Zr2TiRuN4 in P21/m | SevenNet-0 (machine-learned potential) | compression modulus: 192 GPa
Cr3Si-type Ta3Si | PET-OMat-S (machine-learned potential) | compression modulus: 195 GPa
Ag3AsS4 in I-42m | PET-OMat-S+D3(BJ) (machine-learned potential) | compression modulus: 60 GPa
BaZnAl3 in I-4m2 | PBEsol | compression modulus: 55 GPa
Ti3RhCo8 in P2/m, monoclinic | r2SCAN (remark: doubtful) | compression modulus: 198 GPa
CaOF in C2/m, monoclinic | PBEsol | compression modulus: 92 GPa
Fe2CoPt2Ni in P4mm, tetragonal | PET-OMat-S (machine-learned potential) | compression modulus: 90 GPa
Ti4BiN2S in P-6m2, hexagonal | PBEsol | compression modulus: 158 GPa
Hf3Zr4TiN8 in P3m1, trigonal | PET-OMAD-S (machine-learned potential) | compression modulus: 239 GPa
Ba3CaZn2N2Sb2 in Pm | MACE-MPA-0 (machine-learned potential) | compression modulus: 38 GPa
ZrTe2 in C2/m, monoclinic | MACE-MPA-0 (machine-learned potential) | compression modulus: 59 GPa
TaWMo2 in Immm, orthorhombic | PBEsol | compression modulus: 273 GPa